DFT results

ordered Rb0.25K0.5Na0.25Br (space group P2/m, #10), +3% (001) biaxial strain, out-of-plane dimension fixed
functional: r²SCAN+D3(BJ)-ATM
lowest zone-center optical phonon frequency (negative if imaginary): 38.56 cm^-1
mean electronic dielectric constant ε_∞: 2.454
direction-averaged n(0): 1.567